DFT results

When ordered PbS₀.₇₅Te₀.₂₅ (space group C2/m, #12) is calculated with HSE06 hybrid DFT, the E_form is -0.5 eV/atom.

When Al₃GaIn₂N₆ (space group P31m, #157) is calculated with DFT-LDA (remark: doubtful: it includes the strain energy of another functional's geometry), the E_form is -1.0 eV/atom.

When Al₃In₃PN₅ (space group P3m1, #156) is calculated with MACE-MPA-0 (machine-learned potential), the E_form is -0.5 eV/atom.

We ran r2SCAN meta-GGA on BeCd₃SeTe₃ (space group R3m, #160) and found that its E_form is -0.5 eV/atom.

We ran WC on Ba4In3Ga3Si2 (space group Imm2) and found that its E_form is -0.5 eV/atom.

When AgAuGa2Te4 (space group P1) is calculated with optB88-vdW (remark: doubtful: it includes the strain energy of another functional's geometry), the E_form is -0.1 eV/atom.

We ran r2SCAN meta-GGA on Bi₂InAu₃ (space group I4/mmm, #139) and found that its E_form is 0.0 eV/atom.

We ran MS2 on SrMg2H6 (space group P4/mmm) and found that its E_form is -0.4 eV/atom.

When Pt2AsTe (space group P-6m2) is calculated with SCAN, the E_form is -0.3 eV/atom.

We ran DFT-LDA on AgSiP (space group R3m, #160) and found that its E_form is 0.0 eV/atom.

When SrP₄ (space group P2₁/c, #14) is calculated with DFT (PBEsol), the E_form is -0.5 eV/atom.

When ordered Hf₀.₅Zr₀.₅Zn (space group Fm3̄m, #225) is calculated with SOGGA, the E_form is -0.3 eV/atom.

We ran r2SCAN-L on BaMg2PtSi (space group I4mm) and found that its E_form is -0.6 eV/atom.

When AlLaSn (space group P4/nmm) is calculated with HSE06 hybrid DFT (remark: doubtful: it includes the strain energy of another functional's geometry), the E_form is -0.5 eV/atom.

We ran DFT (PBEsol) on TlPtTiLi (space group F4̄3m, #216) and found that its E_form is -0.5 eV/atom.

We ran DFT (PBEsol) on ordered Cd₀.₄Zn₀.₆S (space group Imm2, #44) and found that its E_form is -0.7 eV/atom.